Au<sub>5</sub>Hf(100) surface in C2/m, 8.8 Å thick | r²SCAN+SOC | density of electronic states g(E) within roughly 0.2 eV on either side of the Fermi level: 0.456 states/eV per atom
Sc2Zr2O7 in C2/m, (110) surface, 15.8 Å film | r²SCAN (remark: doubtful: the reference from which the result counts may be unsound) | γ<sub>surf</sub>: 0.80 J/m²
Cs<sub>2</sub>Cd<sub>2</sub>AsBi in P4mm, Cd-site Al, substitution level 1/8 | vdW-DF-C09 | density of electronic states g(E) within roughly 0.4 eV on either side of the Fermi level: 0.128 states/eV per atom
LaNa<sub>3</sub>Cl<sub>6</sub>(11-20) surface in R-3, 7.0 Å thick | HSE | γ<sub>surf</sub>: 0.15 J/m²
La2Ag3GaAl4 in P-4m2, neutral La vacancy, 30-atom cell, from the pure elements | SCAN+rVV10 (remark: doubtful: it includes the strain energy of another functional's geometry) | formation enthalpy: 4.57 eV
Cu2ZnSiS2Te2 in C2, As substituting for S, 1 in 8 | HSE | theoretical largest gap near E<sub>F</sub>: 1.101 eV | theoretical highest occupied to lowest unoccupied eigenvalue gap: 0.000 eV
IrV<sub>2</sub>WO<sub>8</sub>(100) surface in Imm2, 9.8 Å thick | HISS | theoretical energy band gap: 0.00 eV
NbTaC<sub>2</sub>(11-20) surface in R3m, 7.7 Å thick | GGA-PBEsol | density of electronic states g(E) within roughly 0.2 eV on either side of the Fermi level: 0.467 states/eV per atom
InZnLa<sub>2</sub> in P4/mmm | r²SCAN | lattice parameter a: 3.840 Å | unit-cell parameter c: 7.785 Å | ρ<sub>calc</sub>: 6.625 g cm⁻³ | nearest-neighbor distance averaged over all atoms: 3.296 Å | minimum interatomic distance: 3.248 Å
AlPd<sub>6</sub>La<sub>2</sub> in R-3m | PET-OMat-S (machine-learned potential) (remark: without LO-TO splitting) | highest Γ-point phonon frequency: 371 cm-1
Ga<sub>2</sub>ZnS<sub>2</sub>TeSe in P1 | HSE | formation energy per atom: -0.72 eV atom⁻¹
PdRh<sub>5</sub>Mn<sub>6</sub>(010) surface in Cmmm, 6.4 Å thick | GGA-PBEsol | net magnetization: 2.04 μB/atom